Calculated properties

| crystal | system | functional | remark | result |
|---|---|---|---|---|
| AlN(0001), with NH2 on three in four of the top Al atoms and NH3 on the rest, carrying the product of N-H* + Ru(EtCp)(NC4H4) → N-Ru(EtCp)* + pyrrole | reaction Ru(EtCp)* + H2 → RuH(EtCp)* + H* (with that H on an atom that held the fragment), in-plane cell area 1.00 nm², pressure of the gas 10 Pa | transition-state theory on r2SCAN+rVV10 | not checked against measurements; the polar slab has an unscreened field; the precursor's own reaction is doubtful | Arrhenius activation energy at 250 °C, relative to the adsorbed state 0.85 eV; log10 of the prefactor of the reaction from the adsorbed state in s⁻¹ at 250 °C 10.2; log10(k/s⁻¹) from the adsorbed state at 250 °C 2.0; lg(k_rev/s⁻¹), T = 250 °C 5.4; log10(forward TOF / s⁻¹) at 250 °C, without the back reaction -5.5 |
| HfO2 (amorphous, bare surface) | reaction HfCp(NMe2)3 → Hf(C5H5)(NMe2)2* + NMe2* (HfCp(NMe2)3 = (cyclopentadienyl)tris(dimethylamido)hafnium), supercell area of 1.19 nm² | rev-vdW-DF2//r2SCAN+rVV10 | r2SCAN+rVV10 missed its lab check on barriers; crowded by its periodic images; one patch of a glass that a learned potential made | energy barrier with respect to the adsorbed state 0.26 eV |